{"compound": "Mn cluster with 6 atoms on a free-standing MoS₂ single layer containing V_S at one in 16 top S sites", "system": "best structure from the search, no reaction with the substrate", "method": "rev-vdW-DF2", "remark": "the same calculation in r2SCAN+rVV10 missed its lab check", "Eb = (E_slab + n E_atom − E_cluster/slab)/n [eV]": 2.50}
{"compound": "4H-SiC", "space_group": "P63mc", "system": "interstitial Cl, 4H polytype, charge +1", "method": "r²SCAN", "on-site IFC of Cl (softest axis) [eV/Å²]": 5.7, "on-site force constant of Cl along the intermediate principal axis [eV/Å²]": 18.6, "on-site force constant of Cl along the stiffest direction [eV/Å²]": 50.7}
{"compound": "CH₃CH₂I(ads) on Rh(111) precovered with cyclopentadienyl (Cp) groups at 1.9 per nm²", "system": "cell cross-section 1.57 nm^2", "method": "r2SCAN+rVV10//rev-vdW-DF2", "remark": "the same calculation in rev-vdW-DF2 missed its lab check on clean surfaces; the slab's lower magnetic state isn't used; the clean surface's cell may differ in width", "change in E_ads with respect to the pristine surface (positive = less strongly bound) [eV]": 0.22}
{"compound": "bixbyite In2O3", "space_group": "Ia-3", "system": "B on In's site, C2-symmetric In site, charge +2, B relaxed off the site, no free-carrier scattering, 1e20 defects/cm³", "method": "HSE06 (partly with r2SCAN force constants) + T-matrix and Boltzmann transport", "remark": "the same calculation in r2SCAN missed its lab check on dopants that give free carriers; the defect's scattering is probably a little low", "phonon thermal conductivity at 300 K with defect-induced force-constant changes but no mass difference [W m-1 K-1]": 9.17}
{"compound": "bcc Mo(110) / AlAu2-terminated P21/m AuAl(101) junction", "system": "layers listed bottom to top, 13:3 commensurate supercell, up to 1.7% strain, close-packed directions misaligned by 6° between successive crystals", "method": "LAK + Landauer transport", "remark": "the same calculation in r2SCAN missed its lab check on sharp joins of pure metals; an idealized interface; a layer is distorted or partly rebuilt; a lower structure may exist", "area-normalized resistance [fΩ m²]": 2.70}
{"compound": "C", "space_group": "Fd-3m", "system": "O on C's site next to O on C's site, charge -1, spin 1/2, about Cs symmetry, nucleus: C with 3 C at 1.48 to 1.49 Å, with the most spin", "method": "PBEsol on HSE06 geometries", "A_iso(¹³C) [MHz]": 109, "¹³C anisotropic hyperfine parameter b (A∥ = a + 2b) [MHz]": 49.9, "net unpaired spin inside the atomic Voronoi polyhedron [electrons]": 0.423}
{"compound": "substitution of C₂H₃N₃ for H₂O in aqueous [Mn(C₂H₃N₃)(H₂O)₅]²⁺ to form [Mn(C₂H₃N₃)₂(H₂O)₄]²⁺", "system": "ligand, in any protonation state: 1,2,4-triazole", "method": "ωB97M-V/SMD//B3LYP-D4 with no outer waters", "remark": "this method missed its lab check; the method's mean absolute error on like measurements is 9.3 log units", "log10 of the stability constant at 25 °C": -0.2, "ΔG° of reaction at 25 °C [kJ mol⁻¹]": 1.1}
{"compound": "monoclinic hafnium dioxide", "system": "scandium–fluorine defect pair (ScHf–FO), charge +1, spin 1/2, on the O site with 3 Hf at a mean 2.08 Å, about C1 symmetry, nucleus: O with 3 Hf at 2.05 to 2.12 Å, 2.72 Å from the atom with the most spin", "method": "r2SCAN on HSE06 geometries", "electric quadrupole interaction constant eQV_zz/h of O-17 [MHz]": 0.89, "net unpaired spin inside the atomic Voronoi polyhedron [electrons]": 0.063}
{"compound": "uncoated rutile-phase TiO₂(110)", "system": "ordered monolayer of the thiol C11H25NS (R-SH → RS* + H*, R = 11-aminoundecyl, H* on a surface anion)", "method": "r2SCAN+rVV10 on rev-vdW-DF2 geometries", "remark": "not checked against measurements; sensitive to the slab's thickness; a small difference, which magnifies errors; at one density or more, protons moved, so the layer isn't quite the equation's product", "incremental reaction energy per added molecule (2.61 → 3.49 nm⁻², negative if exothermic) [eV]": -1.8}
{"compound": "the aqueous cleavage of the Si-Ge bond of Si(OH)3-GeH3 (a cluster model of SiGe) by NH2O⁻", "system": "3 further explicit waters, etchant at 1 mol/L, associative path", "method": "LC-ωPBE-D3(BJ)/SMD//B3LYP-D4", "remark": "this method missed its lab check", "free energy of the pre-reaction complex with respect to the isolated reactants at 25 °C [kJ mol⁻¹]": -29.1, "free energy of the Si–O bond-forming transition state TS1 relative to the isolated reactants at 25 °C [kJ mol⁻¹]": 16.6, "ΔG(INT1, adduct) at 25 °C relative to separated reactants [kJ mol⁻¹]": -2.5, "Gibbs free energy of TS2 (Si–Ge bond cleavage) relative to the separated reactants at 25 °C [kJ mol⁻¹]": 15.9, "Gibbs energy of the 2nd intermediate with respect to the infinitely separated reactants at 25 °C (bond ruptured, new group attached to the centre) [kJ mol⁻¹]": -21.8, "Gibbs free energy change at 25 °C from the isolated reactants to the third transition state (transfer of hydrogen) [kJ mol⁻¹]": -14.0}
{"compound": "amorphous InGaZnO4 with 6.9 OH per nm²", "system": "band of the W-O stretch of O bonded to Ga and W (mixed with the Ga-O stretch of O bonded to Ga and W; one mode per cell) at the reacting site after the step O-H* + WF6 → O-WF5* + HF, 1.2 nm² cell", "method": "r2SCAN+rVV10", "remark": "one small patch, and a learned potential made the glass; the product may have lower forms", "avg. bond length (stretching bonds) [angstrom]": 1.797, "Cartesian interatomic force constant along the bond [eV/Å²]": 29.9, "band composition (share of the assigned motion) [%]": 70}
{"compound": "InN (P63mc) with S on 1.39% of the N sites (4.5×10²⁰ cm⁻³)", "system": "periodic array of neutral dopants, at the undoped r2SCAN lattice, no spin-orbit coupling", "method": "LAK on r2SCAN geometries", "remark": "the same calculation in HSE06 missed its lab check", "theoretical shift in bandgap energy from the undoped to the doped crystal (host-like band edges) [eV]": 0.021}